First-principles data

PBEsol gives PdPtFe2 in Pmmm, No. 47 a density of states within about 0.2 eV of the Fermi energy of 0.646 states/eV per atom, a mean magnitude of the group velocity on the Fermi surface of 4.466 10⁵ m/s, a spin polarization P close to the Fermi level of -46.59 % and a largest local magnetic moment (spin contribution) of 2.942 μB.